Calculated properties

| formula | system | theory | remark | (+3/+2) charge transition level above the VBM of orthorhombic Hf$_{0.5}$Zr$_{0.5}$O$_2$ [eV] |
|---|---|---|---|---|
| an O vacancy with added N near the interface of orthorhombic Hf0.5Zr0.5O2(100) on amorphous SiO2 | 0.7 Å into the orthorhombic Hf0.5Zr0.5O2 from interface 1 | TASK | one site in one model; a metastable level in HSE06; the defect moves or rebonds away from this site; includes a wider rearrangement of the stack; the same calculation in HSE06 missed its lab check | 1.77 |